First-principles data

Calculations on a (110)-oriented surface of monoclinic Pb5SnS6 [P2/m, #10] (t_film = 7.2 Å) with PBEsol yield an electron affinity (EA) of 4.09 eV. With GAM, we obtain for a neutral vacancy on the Ti sublattice (12-fold site) in tetragonal Ti3B2 [P4/mbm, #127] (supercell size: 30 atoms, chemical potential limit: B-rich) an E_f of 2.41 eV. With PBEsol, we obtain for rhombohedral MgV2HfO6 [R3, #146] a maximum local spin moment of 1.585 μB. Calculations on a (100)-oriented surface of orthorhombic LiFeO3 [Pnna, #52] (t_film = 4.8 Å) with r2SCAN+rVV10 (remark: not the ground state; doubtful: the result may have an error that comes from the set-up or the analysis) yield a maximum local spin moment of 2.103 μB. With r2SCAN+SOC, we obtain for the (101) surface of Ca3W2N6 [I4/mmm] (11.4 Å film) (remark: doubtful: it includes the strain energy of another functional's geometry) a surface energy of 1.06 J/m^2. With rev-vdW-DF2, we obtain for a (100)-oriented surface of D022 NbAl3 [I4/mmm, #139] (t_film = 5.7 Å) an electron work function of 4.56 eV. With vdW-DF2, we obtain for monoclinic Ba3LaS4 [P2/c, #13] a D(E) averaged from about 0.4 eV below to about 0.4 eV above E_F of 0.350 states/eV per atom. Calculations on a substitutional Fe impurity at the Ni site (12-fold site) in monoclinic Ca3Ni7B2 [C2/m, #12] (1 in every 21 substituted) with PBEsol yield a ΔE_sub of 0.96 eV. With vdW-DF-C09, we obtain for a substitutional Sb impurity at the Hf site in rock-salt HfN (1 in every 27 substituted) a D(E) averaged from about 0.4 eV below to about 0.4 eV above E_F of 0.284 states/eV per atom. Calculations on a neutral native Ba interstitial in trigonal BaSrPd2Ga2 [P-3m1, #164] (24 atoms per supercell, pure elements as reference) with PBEsol yield an E_f of 1.99 eV. Calculations on Cd substituting for In in LaPd9In2 [P4/mmm] (1 in 4) with r²SCAN yield a D(E) averaged from about 0.4 eV below to about 0.4 eV above E_F of 0.648 states/eV per atom. With r²SCAN, we obtain for orthorhombic Ni3B [Cmcm, #63] a D(E) averaged from about 0.2 eV below to about 0.2 eV above E_F of 0.635 states/eV per atom.